Computed values

Formula  Symmetry  Theory  Remark  ΔE_f [eV per atom]
Nb1 O2 P1 Sr1  P4/mmm, no. 123  HSE06  doubtful: it includes the strain energy of another functional's geometry  -2.00